Computed values

Task: estimate the PET-OMat-S (machine-learned potential) result for a neutral P vacancy in Cs2NiP2S6 in P21/c (44-atom cell, from the pure elements).
Answer: energy of formation 2.0 eV

Q: What does PET-OMat-S (machine-learned potential) give for neutral H in an interstitial position (H_i) in MnRb4Br6 in R-3c, #167 (pure-element reservoirs, 44-atom supercell)?
A: The energy of formation is 1.1 eV.

Task: estimate the DFT-PBEsol result for Al3Zr2Sc in Imma, #74.
Answer: electronic density of states near the Fermi level (within about 0.4 eV) 0.764 states/eV per atom

Q: What does DFT-PBEsol give for Ga-site Li (Li_Ga) in chromium gallium carbide MAX phase in P63/mmc, #194 (substitution level 1/8)?
A: The ΔE_sub is 0.5 eV.